When TiO2 (P42/mnm) (rutile-type structure, in shear on (110) along [001], other stresses relaxed) is calculated with RPBE, the shear stress (true) at 1.4% applied shear strain is 1.56 GPa.